Simulation summary

When the (11-20) surface of trigonal potassium hexahydridosilicate (film thickness 7.9 Å) is calculated with r2SCAN, the E_vac − E_CBM is 2.1 eV.

When a neutral Ta interstitial in TaMo₃S₇Te (P3m1, no. 156) (36-atom supercell) is calculated with HSE12s, the electronic density of states near the Fermi level (within about 0.4 eV) is 0.176 states/eV per atom.

When TiNiGe (P4/nmm, no. 129) is calculated with r2SCAN, the cell parameter a is 3.664 Å and the lattice constant c is 6.223 Å.

We ran LDA on Ge substituting for Se in 1T-SnSe2 (P-3m1) (1 in 18) (remark: doubtful: it relaxed to a cell whose proportions differ from the given one's by over 8%) and found that its calculated occupied-unoccupied gap is 0.000 eV.

We ran r2SCAN on a neutral Ag monovacancy (site 3 of 3) in Ag₃In (C2/m, no. 12) (32-atom supercell) and found that its average nearest-neighbor outward relaxation at the defect site is -0.039 Å and its largest displacement magnitude among host-lattice atoms is 0.112 Å.

We ran PBEsol on Pd₃B₂ (R-3c, no. 167) and found that its electronic density of states near the Fermi level (within about 0.4 eV) is 0.186 states/eV per atom and its maximum phonon frequency at Γ (simulation cell) is 575.3 cm^-1.

When neutral interstitial N in Ba₄In₂O (P2₁/m, no. 11) (28-atom supercell) is calculated with vdW-DF2, the electronic density of states near the Fermi level (within about 0.4 eV) is 0.751 states/eV per atom.

We ran LDA on the (001) surface of LiCaSb (Pnma, no. 62) (film thickness 4.1 Å) and found that its E_vac − E_CBM is 2.3 eV.

When the (100) surface of PbS₂ (lead(IV) sulfide) (Pnnm, no. 58) (film thickness 10.8 Å) is calculated with MS2, the calculated band gap is 0.8 eV.

We ran HSE06 on a neutral Pd vacancy (site 1 of 5) in ScPd14Ag (P4/mmm) (32-atom cell, from the pure elements) (remark: doubtful: it includes the strain energy of another functional's geometry) and found that its defect formation energy is 1.6 eV.

We ran PBEsol on Ti₃PdAl₂ (Cmmm, no. 65) and found that its mean atomic volume is 15 Å³ per atom.

When Ga₃Al₄As₇ (Imm2, no. 44) is calculated with HSE06, the calculated maximum bandgap in the neighbourhood of the Fermi energy is 2.069 eV and the calculated occupied-unoccupied gap is 2.069 eV.

We ran r2SCAN on a neutral Ag monovacancy in CoAgAl₂ (Fm-3m, no. 225) (32-atom supercell) (remark: doubtful: two programs disagree under PBEsol) and found that its total magnetic moment per cell is 7.454 μ_B.

When Cs₂AlF₅ (cesium pentafluoroaluminate) (P4/mmm, no. 123) is calculated with SevenNet-l3i5 (machine-learned potential), the bulk modulus is 23 GPa.

When the (100) surface of KGdPdO₃ (C2/m, no. 12) (film thickness 6.3 Å) is calculated with HSEsol, the E_vac − E_CBM is 1.9 eV.

When the (001) surface of YbPdZn (Pnma, no. 62) (film thickness 15.6 Å) is calculated with r2SCAN, the work function is 2.8 eV.